Cu Σ5(210) GB with interstitial C (site 2) and substitutional P (large-volume site); LDA (CP2K, on a learned potential's structure); specific grain boundary resistance 0.712 fΩ m²
O2 on Mo(110), with oxygen at 3/4 ML; the mean of r2SCAN and BEEF-vdW; barrier to O2 dissociation 0.00 eV; O2 dissociative chemisorption energy -6.74 eV; WF before O2 adsorption 6.04 eV
oxygen on a monolayer of Pd on Pd on Pt(111) at +2.2% strain; RPA (GPAW, free layers: 2, k points: 12, layers: 4); differential O adsorption energy from 1/2 to 1 ML 0.22 eV
wide sample 1 of the contact of amorphous Ti0.50Si0.50 on silicon with Si replaced by P at plane 5, site 8 (4 Si neighbours); r2SCAN; volume increase due to the dopant -3.51 Å^3; residual energy (dopant removed) 0.00041 eV; size of the volume change retained after the dopant is taken out 0.17 Å^3
P-doped a-Ti0.50(Si,Ge)0.50/Si0.5Ge0.5 interface (sample 17, dopant on Si site 3 of the film, next to 3 Ti, 1 Ge and 2 Si); r2SCAN (VASP, relaxed, k points: 4); impurity segregation energy from the bulk -0.96 eV; ΔΦ_Bn 0.005 eV; volume increase due to the dopant -3.47 Å^3